First-principles data

Formula, Symmetry, Theory, Bulk modulus [GPa]
monoclinic ordered Cd0.2Hg0.4Zn0.4Te, C2, GGA-PBEsol, 45
orthorhombic WNb2Si6, C222, GGA-PBEsol, 202
monoclinic Ni4Pd, C2/m, MEAM (force field), 187
tetragonal YLa2Sb3O8I2, I4mm, SevenNet-l3i5 (machine-learned potential), 54
trigonal Fe5Si, P-3m1, MACE-MPA-0 (machine-learned potential), 191
rhombohedral Zn2CuAg, R-3m, MACE-MPA-0 (machine-learned potential), 93
tetragonal Au3Hf2, I4/mmm, PET-OMat-S (machine-learned potential), 144
orthorhombic HfNAt, Pmmn, PET-MAD-S 1.6+D3(BJ) (machine-learned potential), 43
rhombohedral Ni8LaSr3, R3m, SevenNet-0 (machine-learned potential), 88
monoclinic InAgCdMgS4, Cm, r²SCAN, 57
monoclinic ordered CuAlSTe0.5Se0.5, Pm, PET-MAD-S 1.6 (machine-learned potential), 65
tetragonal ordered CdGe0.5Si0.5P2, I-4, DFT-LDA, 85
trigonal AlGaInAs3, P3m1, PET-MAD-S 1.6 (machine-learned potential), 62
monoclinic W2O3I4, C2/m, rVV10, 49
cubic Ni4PtZr, F-43m, EAM (force field), 190
orthorhombic Ni2YbAsP, Fmm2, r²SCAN, 122
orthorhombic AlAg2Sc2, Cmmm, PET-OMat-S (machine-learned potential), 78
tetragonal Rh2Mg2Si, P4/mbm, GGA-PBEsol, 129
ScGe3, Cmcm, SevenNet-l3i5 (machine-learned potential), 81
orthorhombic ordered Zn0.5Cd0.5S0.25Se0.5Te0.25, Amm2, Stillinger-Weber (force field), 64
LaPtPd4, Cmmm, r²SCAN, 150
Rb2IrO2F4, C2/m, SevenNet-0 (machine-learned potential), 24
monoclinic Ga2Al2In3P2As5, Cm, MACE-MPA-0 (machine-learned potential), 65
Ta5W4Mo, P4/mmm, GGA-PBEsol, 261
V6Ga2CN, C2/m, SevenNet-l3i5 (machine-learned potential), 181
tetragonal CdRb2F4, I4/mmm, PET-MAD-S 1.6 (machine-learned potential), 44
hexagonal GaPtU, P-62m, MACE-MPA-0 (machine-learned potential), 135
orthorhombic Ta2C (tantalum hemicarbide), Pnma, r²SCAN, 274
monoclinic ordered ZnSe0.5Te0.5, Cm, MACE-MPA-0+D3(BJ) (machine-learned potential), 56
tetragonal Hg2PoTe, P4/mmm, GGA-PBEsol, 57
MgZn4S3Te2, R3m, PET-OMAD-S (machine-learned potential), 56
tetragonal ordered LaIn0.5Ga0.5, P4/mmm, GGA-PBEsol, 56